Simulation summary

coesite (SiO₂), +1.6% biaxial strain in the (010) plane, other dimensions held; r2SCAN; directionally averaged hole effective mass (harmonic mean): 4.251 m₀; total energy per atom referenced to zero strain: 4.459 meV atom⁻¹; average in-plane stress (σxx + σyy)/2 (tensile > 0): 4.482 GPa
TaRuCoAl [Pmmm, no. 47], on the lattice of TaRuCoCu; HISS; computed band-gap energy: 0.00 eV
CaRuN3 [Cmcm]; r2SCAN; N(E) within ~0.2 eV of EF: 0.431 states/eV per atom
KMnCl3 [Pm-3m], at 2 GPa; PBEsol (remark: doubtful); electron band mass: 2.42 m₀